DFT results

With DFT (r2SCAN), we obtain for BaSI in Immm a ρ of 4.111 g cm⁻³, a mean NN distance of 2.950 Å, an a-axis lattice constant of 4.555 Å, a unit-cell edge length b of 6.873 Å, a c of 15.29 Å and a d_avg (S site to first-shell neighbours) of 2.120 Å.

With DFT (PBEsol), we obtain for ordered Mo0.5W0.5C in P-1 a ρ of 11.59 g cm⁻³, a mean NN distance of 2.120 Å, an a-axis lattice constant of 4.233 Å, a unit-cell edge length b of 4.233 Å, a c of 5.094 Å and a W–neighbour distance averaged over the 5 closest atoms of 2.128 Å.

Calculations on RbSbTe2 in R-3m with DFT (r2SCAN) yield a ρ of 5.088 g cm⁻³, a mean NN distance of 3.250 Å, an a-axis lattice constant of 4.509 Å, a c of 25.71 Å and a mean Rb-site bond distance (CN = 6) of 3.667 Å.

With DFT (r2SCAN), we obtain for Pb3SiGe4 in Amm2 a ρ of 6.729 g cm⁻³, a mean NN distance of 2.578 Å, an a-axis lattice constant of 4.324 Å, a unit-cell edge length b of 8.610 Å, a c of 12.47 Å and a mean Pb-site bond distance (CN = 4) of 2.761 Å.

With DFT (r2SCAN), we obtain for LuCsO2 in P6_3/mmc a ρ of 7.996 g cm⁻³, a mean NN distance of 2.474 Å, an a-axis lattice constant of 3.462 Å, a c of 13.60 Å and a mean O-site bond distance (CN = 3) of 2.283 Å. In experiments on LuCsO2 (phase not stated), the density is 7.8 g/cm³.

Calculations on ordered Cd0.875Zn0.125Te in P3m1 with DFT (r2SCAN) yield a ρ of 5.644 g cm⁻³, a mean NN distance of 2.803 Å, an a-axis lattice constant of 4.589 Å, a c of 30.21 Å and a mean Te-site bond distance (CN = 4) of 2.818 Å.

Calculations on TaZrTiSe6 in P3m1 with r2SCAN+rVV10 yield a ρ of 6.322 g cm⁻³, a mean NN distance of 2.612 Å, an a-axis lattice constant of 3.609 Å, a c of 18.48 Å and a mean Zr-site bond distance (CN = 6) of 2.657 Å.

Calculations on PbInTlBr2I2 in Cm with hybrid DFT (HSE06) yield a ρ of 5.493 g cm⁻³, a mean NN distance of 3.190 Å, an a-axis lattice constant of 16.74 Å, a unit-cell edge length b of 4.482 Å, a c of 8.245 Å and a conventional unit cell angle β of 113.3 degrees.

Calculations on InPd in P6/mmm with DFT (r2SCAN) yield a ρ of 9.043 g cm⁻³, a mean NN distance of 2.769 Å, an a-axis lattice constant of 5.607 Å, a c of 4.476 Å and a minimum nearest-neighbour distance for Pd of 2.762 Å.

With r2SCAN+D3(BJ), we obtain for magnesium metasilicate in Pmma a ρ of 3.102 g cm⁻³, a mean NN distance of 1.688 Å, an a-axis lattice constant of 8.395 Å, a unit-cell edge length b of 2.854 Å, a c of 4.485 Å and a minimum nearest-neighbour distance for Mg of 1.945 Å. Experiment gives MgSiO3 (enstatite, Pbca) a density of 3190 kg/m³.

With DFT (r2SCAN), we obtain for Al3Co in P4/mmm a ρ of 4.214 g cm⁻³, a mean NN distance of 2.522 Å, an a-axis lattice constant of 2.731 Å, a c of 7.390 Å and a mean Co-site bond distance (CN = 12) of 2.545 Å.

With DFT (r2SCAN), we obtain for AlAuSr2 in R3m a ρ of 4.598 g cm⁻³, a mean NN distance of 2.977 Å, an a-axis lattice constant of 4.513 Å, a c of 24.52 Å and a mean Au-site bond distance (CN = 3) of 2.606 Å.

Calculations on InTl3P2As2 in C2 with DFT (r2SCAN) yield a ρ of 6.819 g cm⁻³, a mean NN distance of 2.609 Å, an a-axis lattice constant of 13.67 Å, a unit-cell edge length b of 6.119 Å, a c of 6.118 Å and a conventional unit cell angle β of 116.5 degrees.

Calculations on ZnV4C2Sb in P-6m2 with DFT (r2SCAN) yield a ρ of 6.774 g cm⁻³, a mean NN distance of 2.216 Å, an a-axis lattice constant of 3.059 Å, a c of 12.55 Å and a mean Zn-site bond distance (CN = 12) of 2.905 Å.

With DFT (PBEsol), we obtain for KSiO2H in Cmcm a ρ of 1.346 g cm⁻³, a mean NN distance of 1.747 Å, an a-axis lattice constant of 6.468 Å, a c of 7.518 Å and a mean Si-site bond distance (CN = 3) of 1.537 Å.

With DFT (r2SCAN), we obtain for SrMg4InPd2 in Immm a ρ of 4.654 g cm⁻³, a mean NN distance of 2.793 Å, an a-axis lattice constant of 4.192 Å, a unit-cell edge length b of 8.112 Å, a c of 10.76 Å and a Mg–neighbour distance averaged over the 2 closest atoms of 2.736 Å.